DFT results

SevenNet-l3i5 (machine-learned potential) run on Zn2Cd3MgO6 (Cm), biaxial ε∥ = +1.6%, (001) plane finished: strain energy = 3.010 meV/atom, average in-plane stress (tensile positive) = 2.002 GPa
EAM (force field) run on W4Mo (Fmmm), -0.5% biaxial strain in the (100) plane finished: strain energy = 1.380 meV/atom, average in-plane stress (tensile positive) = -2.804 GPa
PBE run on SnGe (P6_3mc), uniaxially strained by +1.6% along [11-20] finished: strain energy = 1.812 meV/atom, σ (uniaxial, tension positive) = 1.223 GPa
PBEsol run on WZn6TeN8 (Pm), uniaxially strained by -2.4% along [001] finished: strain energy = 4.106 meV/atom, σ (uniaxial, tension positive) = -4.259 GPa